Simulation summary

When SrV2O6 in C2/m (at 4 GPa) is calculated with HSE06, the theoretical smallest direct gap is 4.083 eV.
When Mg2ZnN2 in I4/mmm, #139 (+1% [100] uniaxial strain) is calculated with PBEsol, the average volume per atom is 11.9 Å^3/atom.
We ran PET-OMat-S (machine-learned potential) on V4GaGeC2 in P-6m2 (remark: without LO-TO splitting) and found that its highest phonon wavenumber at q = 0 (without LO–TO splitting) is 671 cm^-1.
We ran HSEsol+SOC on tungsten in Pm-3n, #223 (+1% [110] uniaxial strain) and found that its DOS near EF (about ±0.2 eV) is 0.262 states/eV per atom, its E(ε) − E(0) is 1.744 meV atom⁻¹ and its tension-positive uniaxial stress is 3.469 GPa.
When Ge3Bi2Se2Te4 in R3m is calculated with optPBE-vdW, the ΔEf is -0.15 eV/atom.
We ran HISS on La2CdAl7 in P4mm and found that its min. optical phonon freq. at Γ (imag. as negative) is 31.33 cm^-1.
We ran rSCAN on Si3Ge2Sn in I-4m2 and found that its electron effective mass is 0.28 m₀.
When LiOsF6 in R-3, #148 is calculated with PBEsol, the min. optical phonon freq. at Γ (imag. as negative) is 66.19 cm^-1.
When ZrAu6Al in P4/mmm, #123 is calculated with EAM (force field) (remark: doubtful: it relaxed to a cell whose proportions differ from the given one's by over 8%), the c44 is 32.66 GPa, the Hill-averaged Poisson ratio is 0.430, the longitudinal wave velocity of the polycrystalline aggregate is 3.176 km s⁻¹, the transverse wave speed cT in a polycrystalline solid is 1.116 km s⁻¹ and the ΘD (elastic) is 143.7 K.
We ran r2SCAN on Ag2Cu3 in C2/m, #12 (keeping the Pd2Cu3 lattice) and found that its mean NN distance is 2.564 Å and its mean distance d_avg of the 12 nearest atoms from the Ag site is 2.646 Å.
When AcRhH6 in R-3m, #166 is calculated with HSE06, the theoretical smallest direct gap is 3.371 eV.
When SrYPtGa in Amm2, #38 is calculated with r2SCAN, the intrinsic resistivity at 300 K is 69.7 μΩ-cm.